PBEsol on HSE06 bands+SOC run on Al2NP (Pmc21), uniaxially strained by -1.5% along [010] finished: orientation-averaged electron mobility at 300 K = 797.5 cm²/(V s), electron mobility along the stress direction at 300 K = 734.1 cm²/(V s), electron mobility μ_e at 300 K averaged over directions normal to the stress axis = 829.2 cm²/(V s), Tr(μ_h)/3 at T = 300 K = 110.0 cm²/(V s), μ_h along the stress axis at 300 K = 11.17 cm²/(V s), average hole mobility perpendicular to the stress at 300 K = 159.5 cm²/(V s)